DFT results

Calculations on AlNiCoFe [P4mm] with EAM (force field) (remark: without LO-TO splitting) yield a highest phonon wavenumber at q = 0 (without LO–TO splitting) of 311 cm^-1.

Calculations on InGaAlN3 [Cm] with GGA-PBEsol (remark: without LO-TO splitting) yield a highest phonon wavenumber at q = 0 (without LO–TO splitting) of 692 cm^-1.